First-principles data

1. Sr3Ag3Al8 (Immm): DFT (r2SCAN) atomic volume 21.7 Å^3/atom
2. TlNiPuF6 (P-31c): r2SCAN+U Bader volume averaged over Tl sites 32.2 Å3, Bader volume averaged over Ni sites 8.9 Å3, Bader volume averaged over Pu sites 20.0 Å3, Bader volume averaged over F sites 16.8 Å3
3. CaFeIn5 (P4/mmm): DFT (r2SCAN) Bader volume averaged over Ca sites 14.2 Å3, Bader volume averaged over Fe sites 16.1 Å3, Bader volume averaged over In sites 26.9 Å3
4. K₇CaLu₂B₁₅O₃₀ (R32): r2SCAN shifted to the HSE06 gap refractive index n (λ → ∞) 1.54, high-frequency dielectric constant 2.38, refractive index at 589 nm 1.55, birefringence in the long-wavelength limit 0.004, optical anisotropy Δn (589 nm) 0.004, reciprocal dispersive power 73
5. Li6O(PO4)Cl (F-43m): DFT (r2SCAN) C11 108 GPa, C12 44.4 GPa, C44 27.6 GPa
6. CuAs2O6 (C2/c): hybrid DFT (HSE06) calculated E_g 3.59 eV
7. SrAg₂AlS₄ (I222): DFT (r2SCAN) zz component of the Ag electric-field-gradient tensor in its principal axis system 9.18 ×10²¹ V/m², Ag quadrupolar asymmetry parameter η_Q 0.68, zz component of the Sr electric-field-gradient tensor in its principal axis system -2.36 ×10²¹ V/m², Sr quadrupolar asymmetry parameter η_Q 0.03, Sr NQCC (absolute value) 17.4 MHz, highest-frequency Sr NQR line 2.90 MHz
8. ScAs (P63/mmc): DFT (r2SCAN) absorption cross section per unit volume of a small sphere in water from 400 to 700 nm 12 μm²/μm³, absorption cross section per unit volume of a small sphere in water from 700 to 1350 nm 4.9 μm²/μm³
9. Sc2ZrNi3Al3 (Amm2): DFT (r2SCAN) first-neighbor distance r(Ni–Al) 2.43 angstrom, first-neighbor distance r(Zr–Ni) 2.68 angstrom, first-neighbor distance r(Sc–Ni) 2.71 angstrom
10. FeGaCl₆ (Cm): r2SCAN+U+rVV10 shifted to the HSE06 gap refractive index n (λ → ∞) 1.77, high-frequency dielectric constant 3.12, refractive index at 589 nm 1.83, birefringence in the long-wavelength limit 0.153, optical anisotropy Δn (589 nm) 0.193, reciprocal dispersive power 15
11. Fe₃Co₂Ni₃ (Immm): DFT (r2SCAN) unscreened free-carrier plasma energy ħω_p 6.62 eV, minimum principal-axis bare plasma energy ħω_p,min 6.52 eV, lowest bulk plasmon energy 11.89 eV, plasmonic FOM (−Re ε/Im ε) at 633 nm 0.28, percentage of solar radiation absorbed by an opaque slab 33 %, luminous transmittance of a 10 nm thick film 19 %
12. Tl5PaS5 (C2/m): r2SCAN+rVV10 E above hull 21 meV atom⁻¹, E_coh per atom 3.94 eV atom⁻¹, density ρ 7.37 g/cm^3, ΔE_f with SOC -0.791 eV atom⁻¹
13. Ca₂Pd₃Si (R3̄m): DFT (r2SCAN) first-neighbor distance r(Pd–Si) 2.58 angstrom, first-neighbor distance r(Ca–Pd) 2.95 angstrom
14. VOF3 (Pca21): r2SCAN+rVV10 Bader volume averaged over V sites 6.7 Å3, Bader volume averaged over O sites 16.7 Å3, Bader volume averaged over F sites 14.4 Å3
15. Sr₆RhPd₂ (P2₁/c): DFT (r2SCAN) zz component of the Rh electric-field-gradient tensor in its principal axis system -1.45 ×10²¹ V/m², Rh quadrupolar asymmetry parameter η_Q 0.98, zz component of the Pd electric-field-gradient tensor in its principal axis system -3.75 ×10²¹ V/m², Pd quadrupolar asymmetry parameter η_Q 0.98, Pd NQCC (absolute value) 59.9 MHz, highest-frequency Pd NQR line 15.9 MHz
16. Hf6PtAl2 (P-62m): DFT (r2SCAN) C11 221 GPa, C12 96.3 GPa, C13 81.8 GPa, C33 212 GPa, C44 81.3 GPa